Calculated properties

compound, system, theory, remark, free energy of the second transition state (formation of the Si–O bond) relative to the isolated reactants at 25 °C [kJ/mol]
the aqueous cleavage of the Si-Sb bond of SiH2(OH)-SbH2 (a cluster model of antimony-doped silicon) by acid hydrolysis with H3O⁺, "3 further explicit waters, etchant at 1 mol/L, associative path", DLPNO-CCSD(T)/CBS//B3LYP-D4 plus ωB97M-V/SMD solvation, "this method missed its lab check; no saddle was found, so a constrained structure stands in for it; probably too high, as the hydronium must stay beside the bond", 100.1